compound & space group & case & method & remark & result \\
\hline
Hf1 Mg4 O8 Sn1 & F-43m, cubic & neutral H interstitial, supercell size: 28 atoms & LDA & - & computed largest E$_g$ near the Fermi energy 2.365 eV; computed occupied-unoccupied gap 0.000 eV \\
Al2 As1 In2 Sb3 (010) surface & P1, triclinic & 11.0-Å-thick slab & optPBE-vdW & doubtful: it includes the strain energy of another functional's geometry & surface formation energy 0.53 J m⁻² \\